Computed values

ordered Sc0.2In0.6Al0.2N [#44]; DFT (PBEsol) (remark: without LO-TO splitting); ω_max(Γ): 655 1/cm
As4 Pd1 Pt3 Zr3 [#8]; DFT (PBEsol); harmonic mean of the directional hole effective masses: 0.329 m_e; ΔH_mix relative to Zr3Pt4As4 (I-42m) and Zr3Pd4As4 (I-42m): -0.231 meV/atom
Sn1 Y4 Zn3 [#166]; r²SCAN+rVV10; average DOS within approximately ±0.2 eV of the Fermi level: 0.636 states/eV per atom
ordered In0.2Ga0.2Al0.6Sb (0 1 0) [#44], 6.6 Å film; r2SCAN meta-GGA; specific surface energy: 0.6 J/m²
Cu1 O6 V2 [#2]; HISS; calculated band gap E_g: 4.1 eV
Cu1 F6 Sb1 [#163]; r2SCAN meta-GGA (remark: doubtful: two programs disagree under PBEsol); lattice parameter a: 5.157 Å
Ba1 Ru1 Y3, (001)-oriented film, about 13 Å thick (on the ordered crystal's own axes), with La for the outermost Ba; r2SCAN meta-GGA; average DOS within approximately ±0.2 eV of the Fermi level: 0.837 states/eV per atom; spin polarization near the Fermi level: 15.38 %; largest on-site spin moment: 0.759 μ_B
As1 Cu3 S2 Se2 [#42], Ge incorporated on the As sublattice, 1 in 4; r²SCAN+D3(BJ); ΔE_sub: -1.2 eV
ordered Sb2S0.5Te2.5 [#8]; r²SCAN+D4; calculated band gap E_g: 0.3 eV
La1 Si3 Ta1 (11-20) [#194], 9.3 Å film; r2SCAN meta-GGA; average DOS within approximately ±0.2 eV of the Fermi level: 0.670 states/eV per atom
Se2 Ta1, S incorporated on the Se sublattice in a sheet, 1 in 24; vdW-DF-cx; calculated E_LUMO − E_HOMO: 0.000 eV
C1 Ta1 Ti1 [#156], neutral Ti-on-Ta antisite, 27-atom cell; DFT-LDA; average DOS within approximately ±0.4 eV of the Fermi level: 0.784 states/eV per atom
Cu1 Fe2 Zr3, (110)-oriented film, about 9 Å thick, with Ag for the outermost Cu; DFT (PBEsol); average DOS within approximately ±0.2 eV of the Fermi level: 0.855 states/eV per atom
Co4 Ga2 Mn1 V1 [#166], neutral Co-on-vanadium antisite, 32-atom cell, from the pure elements; r2SCAN meta-GGA (remark: doubtful); E_f: 0.8 eV
Co7 Fe1 Ti8 [#65], middle pair; r2SCAN meta-GGA; average DOS within approximately ±0.4 eV of the Fermi level: 0.573 states/eV per atom; spin polarization near the Fermi level: 60.67 %; total spin moment per cell: 12.32 μ_B; largest on-site spin moment: 1.435 μ_B; pair interaction energy (negative = attractive): 0.010 eV
Co3 Ge1 Hf2, (10-10)-oriented film, about 9 Å thick (on the ordered crystal's own axes), with Cu for the outermost Co; HSE06 hybrid DFT; work function Φ: 4.2 eV